At the r2SCAN+rVV10 level, C6H4AgN3O3 in P-1 shows a hole mass (at 9° from the normal to the ac plane) of 3.2 m_e and a hole mass (at 9° from a) of 9.2 m_e.